Simulation summary

1. Ta4Nb2MoWCo4 [Amm2]: AM05 (remark: doubtful: it includes the strain energy of another functional's geometry) energy of mixing from Ta2NbMoCo2 and Ta2NbWCo2 in the Fmm2 structure -0.307 meV/atom